Ag2HgZn2 (#139); r2SCAN+rVV10; shear modulus 26 GPa; Young's modulus 71 GPa
Mn3Al4Ge2 (#5); r²SCAN; shear modulus 40 GPa; Young's modulus 104 GPa
ferroelectric sodium nitrite; r2SCAN+rVV10; shear modulus 13 GPa; Young's modulus 35 GPa
Sc2CSe (#166); r²SCAN; shear modulus 87 GPa; Young's modulus 211 GPa
RuIr3BeSi2 (Pnma); r²SCAN; shear modulus 125 GPa; Young's modulus 325 GPa
scandium polonide (#225); r²SCAN; shear modulus 22 GPa; Young's modulus 58 GPa
CsK2TaTe4 (Pnma); r2SCAN+rVV10; shear modulus 8 GPa; Young's modulus 20 GPa
WO3 (P6); r2SCAN+U; shear modulus 44 GPa; Young's modulus 101 GPa